Computed values

compound & system & theory & remark & result \\
\hline
Ge(100)-2×1 with each dimer capped by one OH and one H and all OH aligned along one side of the row & etch step (*Ge)2(*GeH)Ge(OH) + HF(g) → (*Ge)2GeF(OH) + *GeH2 (HF breaking the Ge-Ge dimer bond), at the Ge initially bonded to O at 1.80 Å and to Ge at 2.44, 2.45 and 2.51 Å, breaking its 2.51 Å bond, 1.28 nm² cell & transition-state theory on HSE06-D3(BJ)//r2SCAN+rVV10 & r2SCAN+rVV10 missed its lab check on barriers & log10(r/s⁻¹) for barrier crossing per vacant site from the gas at 1 Torr and 250 °C -7.0; log10(r/s⁻¹) for barrier crossing per vacant site from the gas at 1 Torr and 600 °C -2.8; log base 10 of the per-second reaction rate constant of the adsorbed species at 25 °C -16.3; log base 10 of the per-second reaction rate constant of the adsorbed species at 250 °C -3.5; log base 10 of the per-second reaction rate constant of the adsorbed species at 600 °C 3.4 \\
Si(100)-(2×1), with one H on each dimer atom & reaction Si-H* + AlCl3 → Si-Cl* + AlHCl2 (ligand's swap with surface hydrogen), 1.18 nm² cell & transition-state theory on HSE06-D3(BJ)//r2SCAN+rVV10 with a ωB97M-V cluster correction & not checked against measurements; the products lie above the transition state & log10(r/s⁻¹) per free site from the gas at 1 Torr and 100 °C -0.5; log10(r/s⁻¹) per free site from the gas at 1 Torr and 200 °C -0.1; log10(r/s⁻¹) per free site from the gas at 1 Torr and 300 °C 0.2; log10(r/s⁻¹) per free site from the gas at 1 Torr and 400 °C 0.4; base-10 log of the elementary-step rate constant, in s⁻¹, from the adsorbed initial state at 100 °C 0.3; base-10 log of the elementary-step rate constant, in s⁻¹, from the adsorbed initial state at 200 °C 2.8 \\
α-cristobalite SiO$_{2}$(101) with 4.9 Q3 silanols (single Si-OH) per nm² & reaction O-WF5* + AlMe3 → O-WMeF4* + AlMe2F (ligand swap with a co-reactant; following O-H* + WF6 → O-WF5* + HF; the grafted W is bonded to one O of the surface), cell cross-section 1.63 nm² parallel to the surface & transition-state theory on r2SCAN+rVV10 & not checked against measurements; a higher saddle may lie on the way; a lower path may exist & log10(rate/s⁻¹) per free site from the gas at 1 Torr, 200 °C 0.8; log10(rate/s⁻¹) per free site from the gas at 1 Torr, 300 °C 0.4; log10(rate/s⁻¹) per free site from the gas at 1 Torr, 400 °C 0.2; log10[k(100 °C)/s⁻¹], starting from the adsorbed state 0.9; log10[k(200 °C)/s⁻¹], starting from the adsorbed state 3.2; log10[k(300 °C)/s⁻¹], starting from the adsorbed state 4.6 \\